formula & symmetry & theory & result \\
\hline
triclinic Mn$_{3}$O$_{5}$ & P$\bar{1}$ & r2SCAN+U & states at the Fermi level per eV per atom of its element (Mn 3d) 0.35; states at the Fermi level per eV per atom of its element (O 2p) 0.15 \\
tetragonal PtSrTi & P4/nmm & r2SCAN & states at the Fermi level per eV per atom of its element (Sr 4d) 0.63; states at the Fermi level per eV per atom of its element (Ti 3d) 1.27; states at the Fermi level per eV per atom of its element (Pt 5d) 0.13 \\
MnNi5Zn4 & P4/mmm & r2SCAN & states at the Fermi level per eV per atom of its element (Mn 3d) 0.23; states at the Fermi level per eV per atom of its element (Ni 3d) 0.42; states at the Fermi level per eV per atom of its element (Zn 3d) 0.009 \\
DyCoIn5 & P4/mmm & r2SCAN & states at the Fermi level per eV per atom of its element (Dy 5d) 0.36; states at the Fermi level per eV per atom of its element (Co 3d) 0.67; states at the Fermi level per eV per atom of its element (In 5s) 0.033; states at the Fermi level per eV per atom of its element (In 5p) 0.18 \\
trigonal Ba$_{3}$O$_{9}$ScTe$_{2}$ & P$\bar{3}$m1 & r2SCAN & states at the Fermi level per eV per atom of its element (Ba 5d) 0.003; states at the Fermi level per eV per atom of its element (Sc 3d) 0.11; states at the Fermi level per eV per atom of its element (Te 5s) 0.23; states at the Fermi level per eV per atom of its element (Te 5p) 0.062; states at the Fermi level per eV per atom of its element (O 2p) 0.10 \\
orthorhombic Ga$_{2}$Sn$_{3}$Sr$_{3}$ & Cmcm & r2SCAN & states at the Fermi level per eV per atom of its element (Sr 4d) 0.25; states at the Fermi level per eV per atom of its element (Ga 4s) 0.055; states at the Fermi level per eV per atom of its element (Ga 4p) 0.15; states at the Fermi level per eV per atom of its element (Sn 5s) 0.029; states at the Fermi level per eV per atom of its element (Sn 5p) 0.26 \\
TlAgSbBr6 & P-31c & r2SCAN+rVV10 & states at the Fermi level per eV per atom of its element (Tl 6s) 0.88; states at the Fermi level per eV per atom of its element (Tl 6p) 0.034; states at the Fermi level per eV per atom of its element (Ag 4d) 0.52; states at the Fermi level per eV per atom of its element (Sb 5s) 0.18; states at the Fermi level per eV per atom of its element (Sb 5p) 0.075; states at the Fermi level per eV per atom of its element (Br 4p) 0.45 \\
PtCu5 & C2/m & r2SCAN & states at the Fermi level per eV per atom of its element (Pt 5d) 0.28; states at the Fermi level per eV per atom of its element (Cu 3d) 0.12 \\
Hf6MoSb2 & P-62m & r2SCAN & states at the Fermi level per eV per atom of its element (Hf 5d) 0.62; states at the Fermi level per eV per atom of its element (Mo 4d) 0.56; states at the Fermi level per eV per atom of its element (Sb 5s) 0.005; states at the Fermi level per eV per atom of its element (Sb 5p) 0.065 \\
La8ScIn2 & Immm & r2SCAN & states at the Fermi level per eV per atom of its element (La 5d) 0.93; states at the Fermi level per eV per atom of its element (La 4f) 0.11; states at the Fermi level per eV per atom of its element (Sc 3d) 1.16; states at the Fermi level per eV per atom of its element (In 5s) 0.060; states at the Fermi level per eV per atom of its element (In 5p) 0.35 \\
SrPt2Sb2 & P4/nmm & r2SCAN & states at the Fermi level per eV per atom of its element (Sr 4d) 0.40; states at the Fermi level per eV per atom of its element (Pt 5d) 0.38; states at the Fermi level per eV per atom of its element (Sb 5s) 0.078; states at the Fermi level per eV per atom of its element (Sb 5p) 0.48 \\
tetragonal Al$_{5}$CrIr & P4/mmm & r2SCAN & states at the Fermi level per eV per atom of its element (Cr 3d) 0.80; states at the Fermi level per eV per atom of its element (Ir 5d) 0.41; states at the Fermi level per eV per atom of its element (Al 3p) 0.20 \\